Calculated properties

homogeneous gas reaction in which WF6 and BH3 swap ligands to yield WHF5 and BH2F; CCSD(T)//ωB97X-D3(BJ) (remark: not checked against measurements); ΔH_r(T = 298 K) 19.3 kJ/mol